Simulation summary

When S3SeSn2 (Cm) (Cm order with 33% unlike pairs) is calculated with r2SCAN+rVV10, the relative energy vs. the Cm ordering with 38% heteroatomic pairs is -0.846 meV/atom.